{"compound": "gas-phase formation of MoCl2F3 and HCl from MoCl3F2 and HF by protonolysis", "method": "ωB97M-V//ωB97X-D3(BJ)", "κ_Eckart (highest TS, 100 °C)": 1, "κ_Eckart (highest TS, 200 °C)": 1, "κ_Eckart (highest TS, 300 °C)": 1, "κ_Eckart (highest TS, 400 °C)": 1}
{"compound": "gas-phase ligand exchange RhCl3 + Si(CH3)3(N(CH3)2) → Rh(N(CH3)2)Cl2 + SiCl(CH3)3", "method": "ωB97M-V//ωB97X-D3(BJ)", "Eckart tunneling correction factor for the highest transition state on the singlet pathway at 100 °C": 1, "Eckart tunneling correction factor for the highest transition state on the singlet pathway at 200 °C": 1, "Eckart tunneling correction factor for the highest transition state on the singlet pathway at 300 °C": 1, "Eckart tunneling correction factor for the highest transition state on the singlet pathway at 400 °C": 1}
{"compound": "gas-phase formation of Rh(PH2)Cl2 and HCl from RhCl3 and PH3 by protonolysis", "method": "ωB97M-V//ωB97X-D3(BJ)", "Eckart tunneling correction factor for the highest transition state on the singlet pathway at 100 °C": 1, "Eckart tunneling correction factor for the highest transition state on the singlet pathway at 200 °C": 1, "Eckart tunneling correction factor for the highest transition state on the singlet pathway at 300 °C": 1, "Eckart tunneling correction factor for the highest transition state on the singlet pathway at 400 °C": 1}
{"compound": "homogeneous gas reaction in which SiF2(CH2CH3)2 and Zn(C2H5)2 swap ligands to yield SiF(CH2CH3)3 and Zn(C2H5)F", "method": "ωB97M-V//ωB97X-D3(BJ)", "κ_Eckart (highest TS, 100 °C)": 1, "κ_Eckart (highest TS, 200 °C)": 1, "κ_Eckart (highest TS, 300 °C)": 1, "κ_Eckart (highest TS, 400 °C)": 1}